{"compound": "Fe6AlSn", "space_group": "P4/mmm", "method": "DFT (r2SCAN)", "resistivity times mean free path along worst axis [×10⁻¹⁶ Ω m²]": 13.8, "spin polarisation of current [%]": 78}
{"compound": "O₈P₂SrZr", "space_group": "No. 2", "method": "DFT (r2SCAN)", "elastic constant (C24) [GPa]": -9.1, "elastic constant (C25) [GPa]": -3.7, "elastic constant (C26) [GPa]": 10.1, "elastic constant (C34) [GPa]": -14.0, "elastic constant (C35) [GPa]": 19.9, "elastic constant (C36) [GPa]": -0.1}
{"compound": "Ba2SiO2S2", "space_group": "P21/m", "method": "DFT (r2SCAN)", "elastic constant (C46) [GPa]": 2.8}
{"compound": "intermetallic Co₅NiAl₆", "space_group": "No. 65", "method": "DFT (r2SCAN)", "net magnetic moment [μB per atom]": 0.01}
{"compound": "MnNi₆Ge (manganese nickel germanide)", "space_group": "No. 123", "method": "DFT (r2SCAN)", "electrons per atom (filled shells, Mn 3d)": 5.7, "band centre from the Fermi level (filled shells, Mn 3d) [eV]": -2.73, "electrons per atom (filled shells, Ni 3d)": 8.8, "band centre from the Fermi level (filled shells, Ni 3d) [eV]": -2.19, "electrons per atom (filled shells, Ge 4s)": 1.5, "band centre from the Fermi level (filled shells, Ge 4s) [eV]": -9.91}
{"compound": "RbAl3P6O20", "space_group": "C2221", "method": "DFT (r2SCAN)", "electron mass (along b) [m_e]": 0.52, "electron mass (along a) [m_e]": 0.52, "electron mass (along c) [m_e]": 0.53}
{"compound": "Ag₂PbNpCl₈ (silver lead neptunium chloride)", "space_group": "No. 2", "method": "r2SCAN+rVV10", "magnetisation [T]": 0.11}
{"compound": "intermetallic La₂NiGa₇", "space_group": "No. 115", "method": "DFT (r2SCAN)", "plasma frequency [eV]": 3.37, "rms Fermi velocity [×10⁵ m/s]": 4.80, "resistivity times mean free path [×10⁻¹⁶ Ω m²]": 22.3, "lowest plasma frequency [eV]": 2.36, "highest plasma frequency [eV]": 3.77, "resistivity times mean free path along best axis [×10⁻¹⁶ Ω m²]": 18.1}